crystal & case & functional & QB(Ti) [e] & Ti magnetic moment (Hirshfeld) [Bohr magnetons] & total spin moment of the cell [Bohr magnetons] & closest Ti–Se distance [Å] & closest Ti–W distance [Å] \\
\hline
one Ti atom on free-standing pristine monolayer 1H-WSe2 & where it lands & r2SCAN+rVV10 & 0.81 & 2.60 & 4 & 2.54 & 3.29 \\